Task: estimate the hybrid DFT (HSE06) result for lithium replacing magnesium neighboring titanium replacing magnesium (Li_{Mg}–Ti_{Mg}) in cubic magnesium oxide (Fm-3m, #225) (charge 0, spin 1/2, about Cs symmetry, nucleus: Li with 6 O at 2.08 to 2.24 Å, part of the defect, 3.0 Å from the atom with the most spin).
Answer: principal ⁷Li hyperfine value (smallest in size) -1.12 MHz, principal ⁷Li hyperfine value (middle in size) -1.23 MHz and principal ⁷Li hyperfine value (largest in size) 2.07 MHz

Task: estimate the hybrid DFT (HSE06) result for Cr on Zr's site in PbZrO3 (Pbam) (remark: less sure for a partly filled d or f shell; a charge may not be stable; the host's gap is unsure; this method missed its lab check).
Answer: transition level above valence band (+2/+1) 0.28 eV, transition level below conduction band (+2/+1) 3.64 eV, transition level above valence band (+1/0) 0.70 eV, transition level below conduction band (+1/0) 3.23 eV, transition level above valence band (0/-1) 0.85 eV and transition level below conduction band (0/-1) 3.08 eV

Task: estimate the DFT (r2SCAN) result for hexagonal zinc oxide (P63mc, #186) (wurtzite-type, compressed along [10-10] with transverse and shear stresses relaxed to zero).
Answer: transverse strain (along [-12-10], at 0.8% compressive strain) 0.4 %, transverse strain (along [-12-10], at 2% compressive strain) 1.0 %, transverse strain (along [-12-10], at 4% compressive strain) 2.0 %, transverse strain (along [-12-10], at 6% compressive strain) 3.1 %, transverse strain (along [-12-10], at 8% compressive strain) 4.3 % and transverse strain (along [-12-10], at 10% compressive strain) 5.7 %

Task: estimate the r2SCAN+rVV10//rev-vdW-DF2 result for the reaction SiH3SiH2* → SiH3* + SiH2* on Si-terminated Mo3Si(110) precovered with 14.8 Si per nm² (1.35 nm² cell) (remark: the same calculation in rev-vdW-DF2 missed its lab check on clean surfaces' barriers; the surface itself rearranges; an adsorbed state may be short-lived; the layer has a lower arrangement that the search missed).
Answer: reverse activation barrier from the separately adsorbed products 1.43 eV